Computed values

Within G0W0@ωB97X-D3(BJ)//ωB97X-D3(BJ), gaseous AsO2Br (name: bromodioxoarsenic) is found to have a negative of the energy of occupied level 1 relative to vacuum, counted from the highest, degenerate levels grouped of 11.8 eV, a negative of the energy of occupied level 2 relative to vacuum, counted from the highest, degenerate levels grouped of 12.2 eV, a negative of the energy of occupied level 3 relative to vacuum, counted from the highest, degenerate levels grouped of 12.3 eV, a negative of the energy of occupied level 4 relative to vacuum, counted from the highest, degenerate levels grouped of 12.4 eV, a negative of the energy of occupied level 5 relative to vacuum, counted from the highest, degenerate levels grouped of 12.8 eV and a negative of the energy of occupied level 6 relative to vacuum, counted from the highest, degenerate levels grouped of 14.5 eV.
Zr substituting for In complexed with a vacant In site in InP (indium phosphide) (in the lowest form on its migration path) was studied in HSE06 (remark: the same calculation in r2SCAN missed its lab check), where its relaxation volume of the defect with charge -2, electron chemical potential at the VBM equals -16.1 Å^3 and its defect relaxation volume in charge state -2 at EF = E_CBM equals -44.5 Å^3.
Within TASK on r2SCAN geometries, BAs (F-43m) with O on 1.56% of the As sites (5.7×10²⁰ cm⁻³) (periodic array of neutral dopants, at the undoped r2SCAN lattice, site symmetry mm2, no spin-orbit coupling) (remark: not checked against measurements; another form is close in energy, and other methods may prefer it) is found to have an energy shift of the lowest minority-spin split CBM level relative to the undoped host of -0.165 eV, a spectral weight of the lowest level of the split conduction band edge (minority spin) of 38 %, a doping-induced shift of the second-lowest level of the split conduction band edge (minority spin) of 0.053 eV, a spectral weight of the second-lowest CBM-derived level (minority spin) of 27 %, a minority-spin shift of the third-lowest conduction-band-edge sublevel upon doping of 0.270 eV and a minority-spin spectral weight of the third-lowest split conduction-band-edge level of 32 %.
Within HSE06 on r2SCAN geometries, crystalline ZnSe (F-43m) containing 6.25 Na_Zn impurities per hundred Zn sites (1.4×10²¹ cm⁻³) (periodic array of neutral dopants, at the undoped r2SCAN lattice, no spin-orbit coupling) (remark: not checked against measurements) is found to have a Fermi level position below the VBM in a rigid-band model of the undoped host with the same number of holes of 0.231 eV and a rigid-band density of states at the Fermi level of the undoped host at the same hole concentration of 9.2e+21 per eV per cm³.
Within r2SCAN ΔSCF on r2SCAN+rVV10 geometries, a C atom (in C10H29N5Ta; bonded to 2 H and N, and to Si of the surface) of reacted Ta(NMe2)5 (split into C8H23N4Ta (on N and Si), H (on N) and C2H6N (on Si)) on bare β-Si3N4(0001) (coverage 0.67 per nm²) (remark: not checked against measurements; the surface is metastable, as it has a lower form; other products may be lower) is found to have a C 1s core-level shift vs. C bonded to 3 H and N in gas-phase Ta(NMe2)5 of -0.42 eV, an initial-state part of the C 1s shift (relative to C bonded to 3 H and N in gaseous Ta(NMe2)5) of 1.16 eV and a final-state (screening) part of the C 1s shift (relative to C bonded to 3 H and N in gaseous Ta(NMe2)5) of -1.58 eV.
Within r2SCAN, an O atom (bonded to 1 In, 1 Ga and 1 Zn; 3.29 Å from the defect) at interstitial H (charge +1; as a hydroxyl; nearest metals Ga at 2.3 Å, In at 2.6 Å, Ga at 2.8 Å, Ga at 2.8 Å and Ga at 2.9 Å) in amorphous In-Ga-Zn oxide (In:Ga:Zn = 1:2:1) (remark: not checked against measurements; a learned potential made the glass; without the cell's charged background, about 0.2 eV higher per unit of positive charge; with the core hole its sign may differ) is found to have an O 1s binding energy shift in the initial-state approximation, relative to the O mean in the pristine film of -0.01 eV and a defect-induced initial-state shift in the O 1s binding energy of the same atom of 0.14 eV.
Within HISS, a vacancy on the Ga site near the interface of HfO2 and GaAs (110) (5.0 Å into the GaAs from interface 2, the lower (110) face of GaAs against HfO2, at a site bonded to 4 As) (remark: one site in one model; one charge is only metastable; the defect moves or rebonds away from this site; the same calculation in HSE06 missed its lab check) is found to have an ε(+2/+1) − E_VBM, GaAs of -0.17 eV.
Within r2SCAN, a Ga atom (with a share of the trapped electrons; neighbours O at 1.88, 1.89 and 1.96 Å; nearest metal Ga at 2.39 Å; 1.73 Å from the defect) at an O vacancy with one H 3.7 Å away (charge -1; as H on metal; the missing O was bonded to 1 Ga and 3 Zn; the metals nearest to the vacant site are Ga at 1.3 Å, Ga at 1.7 Å, Zn at 2.3 Å, Zn at 3.3 Å and Zn at 3.4 Å) in amorphous In-Ga-Zn oxide (In:Ga:Zn = 1:3:6) (remark: not checked against measurements; a learned potential made the glass; metals trap two of the electrons, and in HSE06 such forms are almost never as stable as charge +1; without the cell's charged background, about 0.2 eV higher per unit of positive charge; with the core hole its sign may differ) is found to have a Ga 1s binding energy shift in the initial-state approximation, relative to the Ga mean in the pristine film of 0.19 eV and a defect-induced initial-state shift in the Ga 1s binding energy of the same atom of -0.07 eV.
Within HSE06, Ca substituting for Al in magnesium aluminate spinel (with the pure elements as reservoirs) (remark: a lower state may be missing; not checked against measurements) is found to have a defect formation enthalpy with the Fermi energy at midgap of 2.66 eV, a ground-state defect charge for EF − EV = Eg/2 of -1 e, an E_form at the VBM (q = +1) of 5.09 eV, an E_form at the VBM (q = 0) of 5.44 eV and an E_form at the VBM (q = -1) of 6.25 eV.
Within r2SCAN+rVV10, the reaction 1/2 H2(g) → H(surface) on wurtzite ZnO(10-10) with 4.5 H/nm² adsorbed on the bare surface (1.34 nm² cell) (remark: not checked against measurements) is found to have a mean reaction energy between zero coverage and this coverage of -0.35 eV and a ΔEr averaged over the coverage interval starting at 1.5 nm⁻² and ending at this coverage of -0.37 eV.
Within r2SCAN+rVV10//rev-vdW-DF2, SiHI2 on silicon-terminated tetragonal WSi2(112) with a pre-existing N(CH3)2 coverage of 4.0 per nm² (1.24 nm² cell) (remark: the same calculation in rev-vdW-DF2 missed its lab check on clean surfaces; an adsorbed state may be short-lived) is found to have an adsorption energy penalty vs. the clean surface (positive = weaker binding) of 1.05 eV.
H* release from Mo((CH3)3CN)2(N(CH3)2)2* to form Mo(CH3C(CH2)(CH3)N)((CH3)3CN)(N(CH3)2)2* on Mo(321) bearing a coadsorbed Si layer of 5.4 atoms per nm² (1.67 nm² cell) was studied in rev-vdW-DF2, where its length of the breaking C-H bond in the transition state equals 1.55 Å, its imaginary frequency of the transition state (magnitude, rigid slab) equals 993 1/cm, its net atomic Bader charges summed over the adsorbate in the transition state equals -1.04 e and its ZPE difference between transition state and initial state equals -0.21 eV.
Within ωB97M-V/C-PCM//B3LYP-D4 with no outer waters and a literature proton hydration energy, the aqueous equilibrium [Sn(C2H3O2)(OH)3(H2O)2] ⇌ [Sn(C2H3O2)(OH)4(H2O)]⁻ + H⁺ (ligand, in any protonation state: acetate) (remark: the same calculation in ωB97M-V/SMD missed its lab check) is found to have an acidity constant pK_a at 25 °C of 2.0.
Within PBEsol, anatase TiO2 with 1 La for Ti and 1 P for Ti in 16 formula units (lowest arrangement found, stress-free, space group P1, the ideal anatase cell's axes a ≤ b) (remark: the same calculation in r2SCAN+rVV10 missed its lab check; the cell is polar, so this may be a frozen ferroelectric's response) is found to have a soft-mode frequency along the a axis of 247 1/cm, a soft-mode frequency (E ∥ b) of 161 1/cm, a soft phonon frequency for polarization along c of 290 1/cm, a relative weight of the soft mode in the phonon part of the permittivity (E ∥ a) of 0.12, a ratio of the soft-mode dielectric strength to the ionic permittivity along b of 0.18 and a relative contribution of the soft mode to the lattice dielectric constant along c of 0.09.
The etch step (*Ge)GeF3 + H2O(g) → *GeH + GeF3(OH)(g) (H2O breaking the last Ge-Ge back bond; once the site has reacted with 2 F2) on slab of Ge(110) whose top-layer atoms are each capped with one F (1.36 nm² cell) was studied in rev-vdW-DF2//r2SCAN+rVV10 (remark: r2SCAN+rVV10 missed its lab check on barriers; a higher saddle may lie on the way; the saddle covers only a later part of the step), where its energy barrier from the adsorbed reactants to the transition state equals 0.83 eV, its ΔE‡ measured from the separated reactants equals 0.19 eV and its overall reaction barrier, taken as the greatest climb from any state to a later one on the energy profile including desorption equals 0.83 eV.
Within ωB97M-V/SMD//B3LYP-D4, Ge-H oxidation of Ge(GeH3)2(OH)-H (Ge cluster model) by H2O2(aq) (3 further explicit waters, etchant at 1 mol/L, an alternative to the lowest path found, multistep oxidation) (remark: this method missed its lab check; ωB97M-V's barriers for Ge and SiGe are far above those from measured etch rates) is found to have a Gibbs free energy of activation ΔG‡ at 25 °C for the greatest climb from the reactants or any previously reached minimum of 157.5 kJ/mol.